Crystal, Case, Method, Isotropic ¹¹B hyperfine coupling a [MHz], Axial ¹¹B hyperfine coupling b (A∥ = a + 2b) [MHz], Quadrupole coupling eQVzz/h of ¹¹B [MHz], Net spin on the atom (in its Voronoi cell) [electrons]
h-BN, "Be-C pair (Be_B–C_B), at the measured lattice, charge -1, spin 1/2, about Cs symmetry, nucleus: B with 3 N at 1.44 to 1.45 Å, 2.47 Å from the atom with the most spin", DD-PBE0 on HSE06 geometries, 3.04, 2.31, 3.46, 0.039